First-principles data

At the rev-vdW-DF2 level, Ti(CH3)Cl3 on N/Ti-terminated TiN(100) shows a closest Ti(ads)–N(surf) contact of 1.93 Å, a shortest Ti(adsorbate)–Ti(surface) bond length of 2.92 Å, a closest C(ads)–Ti(surf) contact of 2.43 Å, a closest Cl(ads)–Ti(surf) contact of 2.51 Å, a Ti–C bond distance in the adsorbate of 2.23 Å and a longest carbon-hydrogen bond length in the adsorbate of 1.12 Å.